DFT results

| compound | space group | theory | remark | directional harmonic mean hole mass ⟨1/m<sub>h</sub>*⟩⁻¹ [m_e] |
|---|---|---|---|---|
| ScNaGeO<sub>4</sub> | I-4 | r2SCAN+rVV10 | doubtful | 4.382 |